First-principles data

When triclinic CaBe2B2O6 (#1) is calculated with r²SCAN, the ΔEf is -2.87 eV atom⁻¹.